Calculated properties

| Formula | Space group | Functional | Bulk modulus B [GPa] |
|---|---|---|---|
| Rh6ScGe4 | P-6m2, hexagonal | r²SCAN | 201 |
| AlAu6Cu | I4/mmm, tetragonal | r²SCAN | 151 |
| Fe4Sr4O11 | Cmmm, orthorhombic | r2SCAN+U | 150 |
| RhCr3N | Pm-3m, cubic | r²SCAN | 161 |